According to r2SCAN, interstitial C paired with Ta substituting for Mo in molybdenum (space group Im-3m) (supercell size: 108 sites) (remark: not checked against measurements) has a binding energy of the lowest-energy configuration found (positive = attractive) of 0.163 eV.